Computed values

With r2SCAN+rVV10, we obtain for ZrCr2Ge2 (I4/mmm, tetragonal) (P = 7.5 GPa) a net magnetic moment μ of 0.0 μB per atom. Calculations on TiMoReSe6 (P3m1, trigonal) with HSE06 yield a net magnetic moment μ of 0.1 μB per atom. Calculations on TiCo4Pt (F-43m, cubic) ((111) biaxial strain, ε∥ = -1.5%, ε⊥ = 0) with OFR2 (remark: doubtful) yield a net magnetic moment μ of 0.9 μB per atom. Calculations on VSnS3Se (Ima2) with HSE06 (remark: doubtful: the run may have ended in a false, metastable or unconverged electronic or spin state) yield a net magnetic moment μ of 0.2 μB per atom. With PBEsol, we obtain for Ti5VAg8 (Cmmm, orthorhombic) ((001) in-plane biaxial strain of -2.4%) (remark: not the ground state) a net magnetic moment μ of 0.1 μB per atom. Calculations on CrNiF6 (R-3) (-2% biaxial strain in the (0001) plane) with r2SCAN yield a net magnetic moment μ of 0.0 μB per atom. Calculations on FeNi2Au (R-3m) (-1.5% biaxial strain in the (0001) plane) with PBEsol yield a net magnetic moment μ of 1.0 μB per atom. Calculations on RuIr2Co (Pmmm, orthorhombic) (parallel spins) with BEEF-vdW (remark: doubtful) yield a net magnetic moment μ of 0.3 μB per atom. Experiment gives Co2MnGa (Fm-3m) a saturation moment per atom of 1.01 μB (L21, spontaneous magnetisation at 4.2 or 5 K). With r2SCAN, we obtain for Heusler Co2MnGa (Fm-3m, cubic) a net magnetic moment μ of 1.1 μB per atom. With optPBE-vdW, we obtain for Mn2Ge (P63/mmc) a net magnetic moment μ of 1.3 μB per atom. With vdW-DF2, we obtain for YCu2O4 (I4_1/a, tetragonal) ((001) in-plane biaxial strain of -1.5%) a net magnetic moment μ of 0.1 μB per atom. Calculations on ZrNi4Sb (F-43m) (+2.4% biaxial strain in the (001) plane, other dimensions held) with r2SCAN yield a net magnetic moment μ of 0.2 μB per atom. Calculations on WFe2Ni (P4/mmm, tetragonal) ((001) in-plane biaxial strain of +0.8%) with PBEsol+SOC yield a net magnetic moment μ of 0.4 μB per atom. Calculations on MgMnCu2N (P4/mmm, tetragonal) with LDA (remark: not the ground state) yield a net magnetic moment μ of 0.4 μB per atom. Calculations on CeCu2Sn2 (I4/mmm, tetragonal) with HSE06 yield a net magnetic moment μ of 0.2 μB per atom. Calculations on Ti3Cr2C2N3 (R3m, rhombohedral) with SCAN+rVV10 yield a net magnetic moment μ of 0.5 μB per atom. With rev-vdW-DF2, we obtain for MnPdSeS3 (Cm, monoclinic) (uniaxially strained by +1.6% along [010], zero transverse strain) a net magnetic moment μ of 0.4 μB per atom. Calculations on Cr4AlN3 (P6_3/mmc, hexagonal) with r2SCAN+rVV10 yield a net magnetic moment μ of 1.3 μB per atom. With HSE06, we obtain for AuCu3-type UAl3 (+1.5% uniaxial deformation along [001]) (remark: not the ground state) a net magnetic moment μ of 0.7 μB per atom. With PBEsol, we obtain for MnZn12 (Im-3) (on the lattice of MnAl12) a net magnetic moment μ of 0.2 μB per atom. Calculations on FeCoPd6 (P4/mmm, tetragonal) (P = 10 GPa) with MS-PBEl yield a net magnetic moment μ of 0.9 μB per atom. With r2SCAN, we obtain for Sn4FeAl2O (P-3m1, trigonal) a net magnetic moment μ of 0.3 μB per atom. Calculations on VRu4Ge3 (I4/mmm, tetragonal) with LDA yield a net magnetic moment μ of 0.1 μB per atom. With LDA, we obtain for CoPt5 (P4/mmm, tetragonal) a net magnetic moment μ of 0.4 μB per atom. With LDA, we obtain for Co4IrPtNi2Al8 (Fmm2, orthorhombic) a net magnetic moment μ of 0.0 μB per atom. Calculations on CsRbCdNiF6 (F-43m, cubic) (AFM, alternating (111) planes) with LDA yield a net magnetic moment μ of 0.0 μB per atom. Calculations on Pt5Ni2 (I4/mmm, tetragonal) (uniaxially strained by +1.5% along [110], zero transverse strain) with PBEsol yield a net magnetic moment μ of 0.2 μB per atom. Calculations on FeRu7 (Fm-3m, cubic) (using the TiRu7 cell parameters) with SOGGA yield a net magnetic moment μ of 0.2 μB per atom. With PBEsol, we obtain for InCrO2 (C2/m, monoclinic) ((010) in-plane biaxial strain of -1.5%) a net magnetic moment μ of 0.0 μB per atom. With BEEF-vdW, we obtain for Rh3NiGa2 (P-3m1) (-3% uniaxial strain along [1-100], other dimensions held) a net magnetic moment μ of 0.2 μB per atom. With WC, we obtain for MnPtP (P4/nmm, tetragonal) a net magnetic moment μ of 0.7 μB per atom. With HSE06, we obtain for Pt2RhCo4Ni (P4/mmm, tetragonal) a net magnetic moment μ of 1.4 μB per atom.